DFT results

KCuHfTe2S (Cmcm) was studied in r²SCAN+rVV10, where its magnetic moment equals 0.00 μB per atom.
Within r2SCAN meta-GGA, Cu11ZnGa4 (Pmm2) is found to have a magnetic moment of 0.00 μB per atom.